DFT results

| compound | system | method | remark | result |
|---|---|---|---|---|
| Sn + Hg system (two neutral atoms in free space) | lowest electronic state found, classical scattering, repulsive part of the potential, vs. center-of-mass energy | scalar-relativistic MP2 | not checked against measurements | MTCS at 100 eV 5.85 Å²; MTCS at 300 eV 3.88 Å² |
| Mg + Fe system (two neutral atoms in free space) | lowest electronic state found, classical scattering, repulsive part of the potential, vs. center-of-mass energy | scalar-relativistic PBE0 | not checked against measurements | MTCS at 100 eV 2.86 Å²; MTCS at 300 eV 1.63 Å²; MTCS at 1000 eV 0.751 Å²; MTCS at 3000 eV 0.345 Å² |
| S + Fe system (two neutral atoms in free space) | lowest electronic state found, classical scattering, repulsive part of the potential, vs. center-of-mass energy | scalar-relativistic MP2 | not checked against measurements; far from CCSD(T), as second order isn't enough | MTCS at 100 eV 2.84 Å²; MTCS at 300 eV 1.77 Å²; MTCS at 1000 eV 0.901 Å²; MTCS at 3000 eV 0.420 Å² |
| Ar + La system (two neutral atoms in free space) | lowest electronic state found, classical scattering, repulsive part of the potential, vs. center-of-mass energy | scalar-relativistic r2SCAN | not checked against measurements | MTCS at 100 eV 4.93 Å²; MTCS at 300 eV 2.90 Å²; MTCS at 1000 eV 1.43 Å²; MTCS at 3000 eV 0.702 Å² |
| Be + I system (two neutral atoms in free space) | lowest electronic state found, classical scattering, repulsive part of the potential, vs. center-of-mass energy | scalar-relativistic ωB97M-V | not checked against measurements | MTCS at 100 eV 2.72 Å²; MTCS at 300 eV 1.43 Å²; MTCS at 1000 eV 0.626 Å² |
| Al + Tc system (two neutral atoms in free space) | lowest electronic state found, classical scattering, repulsive part of the potential, vs. center-of-mass energy | scalar-relativistic PBE0 | not checked against measurements | MTCS at 100 eV 3.65 Å²; MTCS at 300 eV 2.18 Å²; MTCS at 1000 eV 1.06 Å²; MTCS at 3000 eV 0.507 Å² |
| an isolated pair of neutral Ne and Pb atoms | lowest electronic state found, classical scattering by the repulsive part of the potential, by centre-of-mass energy | scalar-relativistic ωB97M-V | not checked against measurements | MTCS at 100 eV 3.79 Å²; MTCS at 300 eV 2.29 Å²; MTCS at 1000 eV 1.16 Å²; MTCS at 3000 eV 0.572 Å² |
| H + Cs system (two neutral atoms in free space) | lowest electronic state found, classical scattering, repulsive part of the potential, vs. center-of-mass energy | scalar-relativistic r2SCAN | not checked against measurements | MTCS at 100 eV 1.40 Å²; MTCS at 300 eV 0.621 Å²; MTCS at 1000 eV 0.221 Å²; MTCS at 3000 eV 0.0715 Å² |
| Al + Pb system (two neutral atoms in free space) | lowest electronic state found, classical scattering, repulsive part of the potential, vs. center-of-mass energy | scalar-relativistic r2SCAN | not checked against measurements | MTCS at 100 eV 4.18 Å²; MTCS at 300 eV 2.57 Å²; MTCS at 1000 eV 1.34 Å²; MTCS at 3000 eV 0.668 Å² |
| an isolated pair of neutral Be and Ir atoms | lowest electronic state found, classical scattering by the repulsive part of the potential, by centre-of-mass energy | scalar-relativistic r2SCAN | not checked against measurements | MTCS at 100 eV 2.34 Å²; MTCS at 300 eV 1.34 Å²; MTCS at 1000 eV 0.635 Å²; MTCS at 3000 eV 0.282 Å² |
| Sr + Cd system (two neutral atoms in free space) | lowest electronic state found, classical scattering, repulsive part of the potential, vs. center-of-mass energy | scalar-relativistic MP2 | not checked against measurements; less sure, as one determinant describes the pair poorly | MTCS at 100 eV 5.06 Å²; MTCS at 300 eV 3.16 Å²; MTCS at 1000 eV 1.79 Å²; MTCS at 3000 eV 0.941 Å² |
| H + S system (two neutral atoms in free space) | lowest electronic state found, classical scattering, repulsive part of the potential, vs. center-of-mass energy | scalar-relativistic Hartree-Fock | not checked against measurements | MTCS at 100 eV 0.749 Å²; MTCS at 300 eV 0.288 Å²; MTCS at 1000 eV 0.0789 Å²; MTCS at 3000 eV 0.0202 Å² |
| F + Ir system (two neutral atoms in free space) | lowest electronic state found, classical scattering, repulsive part of the potential, vs. center-of-mass energy | scalar-relativistic r2SCAN | not checked against measurements | MTCS at 100 eV 3.01 Å²; MTCS at 300 eV 1.87 Å²; MTCS at 1000 eV 1.00 Å²; MTCS at 3000 eV 0.496 Å² |
| K + Br system (two neutral atoms in free space) | lowest electronic state found, classical scattering, repulsive part of the potential, vs. center-of-mass energy | scalar-relativistic Hartree-Fock | not checked against measurements | MTCS at 100 eV 4.36 Å²; MTCS at 300 eV 2.48 Å²; MTCS at 1000 eV 1.17 Å²; MTCS at 3000 eV 0.567 Å² |
| He + V system (two neutral atoms in free space) | lowest electronic state found, classical scattering, repulsive part of the potential, vs. center-of-mass energy | scalar-relativistic PBE0 | not checked against measurements | MTCS at 100 eV 1.23 Å²; MTCS at 300 eV 0.572 Å²; MTCS at 1000 eV 0.217 Å²; MTCS at 3000 eV 0.0698 Å² |
| an isolated pair of neutral Zr and Sb atoms | lowest electronic state found, classical scattering by the repulsive part of the potential, by centre-of-mass energy | scalar-relativistic ωB97M-V | not checked against measurements | MTCS at 100 eV 5.51 Å²; MTCS at 300 eV 3.41 Å²; MTCS at 1000 eV 1.87 Å²; MTCS at 3000 eV 1.01 Å² |
| Be + N system (two neutral atoms in free space) | lowest electronic state found, classical scattering, repulsive part of the potential, vs. center-of-mass energy | scalar-relativistic ωB97M-V | not checked against measurements | MTCS at 100 eV 0.991 Å²; MTCS at 300 eV 0.418 Å²; MTCS at 1000 eV 0.145 Å²; MTCS at 3000 eV 0.0431 Å² |
| O + P system (two neutral atoms in free space) | lowest electronic state found, classical scattering, repulsive part of the potential, vs. center-of-mass energy | scalar-relativistic LDA | not checked against measurements | MTCS at 100 eV 1.99 Å²; MTCS at 300 eV 1.11 Å²; MTCS at 1000 eV 0.460 Å²; MTCS at 3000 eV 0.183 Å² |
| an isolated pair of neutral Nb and Lu atoms | lowest electronic state found, classical scattering by the repulsive part of the potential, by centre-of-mass energy | scalar-relativistic PBE0 | not checked against measurements | MTCS at 100 eV 4.78 Å²; MTCS at 300 eV 3.15 Å²; MTCS at 1000 eV 1.84 Å²; MTCS at 3000 eV 1.03 Å² |
| H + Ru system (two neutral atoms in free space) | lowest electronic state found, classical scattering, repulsive part of the potential, vs. center-of-mass energy | scalar-relativistic Hartree-Fock | not checked against measurements | MTCS at 100 eV 1.06 Å²; MTCS at 300 eV 0.515 Å²; MTCS at 1000 eV 0.179 Å²; MTCS at 3000 eV 0.0567 Å² |
| Sc + Hf system (two neutral atoms in free space) | lowest electronic state found, classical scattering, repulsive part of the potential, vs. center-of-mass energy | scalar-relativistic r2SCAN | not checked against measurements | MTCS at 100 eV 4.12 Å²; MTCS at 300 eV 2.59 Å²; MTCS at 1000 eV 1.44 Å²; MTCS at 3000 eV 0.762 Å² |
| N + N system (two neutral atoms in free space) | lowest electronic state found, classical scattering, repulsive part of the potential, vs. center-of-mass energy | scalar-relativistic ωB97M-V | not checked against measurements | MTCS at 100 eV 1.10 Å²; MTCS at 300 eV 0.629 Å²; MTCS at 1000 eV 0.235 Å²; MTCS at 3000 eV 0.0776 Å² |
| C + Fe system (two neutral atoms in free space) | lowest electronic state found, classical scattering, repulsive part of the potential, vs. center-of-mass energy | scalar-relativistic MP2 | not checked against measurements; far from CCSD(T), as second order isn't enough | MTCS at 100 eV 1.74 Å²; MTCS at 300 eV 1.05 Å²; MTCS at 1000 eV 0.490 Å²; MTCS at 3000 eV 0.201 Å² |
| Mg + Kr system (two neutral atoms in free space) | lowest electronic state found, classical scattering, repulsive part of the potential, vs. center-of-mass energy | scalar-relativistic MP2 | not checked against measurements | MTCS at 100 eV 3.60 Å²; MTCS at 300 eV 1.95 Å²; MTCS at 1000 eV 0.957 Å²; MTCS at 3000 eV 0.433 Å² |
| Sc + Br system (two neutral atoms in free space) | lowest electronic state found, classical scattering, repulsive part of the potential, vs. center-of-mass energy | scalar-relativistic Hartree-Fock | not checked against measurements | MTCS at 100 eV 4.26 Å²; MTCS at 300 eV 2.49 Å²; MTCS at 1000 eV 1.20 Å²; MTCS at 3000 eV 0.588 Å² |
| Tc + Sb system (two neutral atoms in free space) | lowest electronic state found, classical scattering, repulsive part of the potential, vs. center-of-mass energy | scalar-relativistic CCSD(T) | not checked against measurements; less sure, as one determinant describes the pair poorly | MTCS at 100 eV 5.42 Å² |
| Kr + Ba system (two neutral atoms in free space) | lowest electronic state found, classical scattering, repulsive part of the potential, vs. center-of-mass energy | scalar-relativistic CCSD(T) | not checked against measurements | MTCS at 100 eV 6.13 Å²; MTCS at 300 eV 3.61 Å²; MTCS at 1000 eV 1.88 Å²; MTCS at 3000 eV 0.985 Å² |
| Sc + Tl system (two neutral atoms in free space) | lowest electronic state found, classical scattering, repulsive part of the potential, vs. center-of-mass energy | scalar-relativistic LDA | not checked against measurements | MTCS at 100 eV 4.78 Å²; MTCS at 300 eV 2.92 Å²; MTCS at 1000 eV 1.60 Å²; MTCS at 3000 eV 0.844 Å² |
| Kr + Cs system (two neutral atoms in free space) | lowest electronic state found, classical scattering, repulsive part of the potential, vs. center-of-mass energy | scalar-relativistic ωB97M-V | not checked against measurements | MTCS at 100 eV 6.13 Å²; MTCS at 300 eV 3.58 Å²; MTCS at 1000 eV 1.88 Å²; MTCS at 3000 eV 0.979 Å² |
| Kr + Re system (two neutral atoms in free space) | lowest electronic state found, classical scattering, repulsive part of the potential, vs. center-of-mass energy | scalar-relativistic PBE0 | not checked against measurements | MTCS at 100 eV 5.05 Å²; MTCS at 300 eV 3.23 Å²; MTCS at 1000 eV 1.81 Å²; MTCS at 3000 eV 1.00 Å² |
| an isolated pair of neutral Ta and Pt atoms | lowest electronic state found, classical scattering by the repulsive part of the potential, by centre-of-mass energy | scalar-relativistic ωB97M-V | not checked against measurements | MTCS at 100 eV 5.21 Å²; MTCS at 300 eV 3.57 Å²; MTCS at 1000 eV 2.17 Å²; MTCS at 3000 eV 1.29 Å² |
| B + P system (two neutral atoms in free space) | lowest electronic state found, classical scattering, repulsive part of the potential, vs. center-of-mass energy | scalar-relativistic PBE0 | not checked against measurements | MTCS at 100 eV 1.77 Å²; MTCS at 300 eV 0.859 Å²; MTCS at 1000 eV 0.348 Å²; MTCS at 3000 eV 0.122 Å² |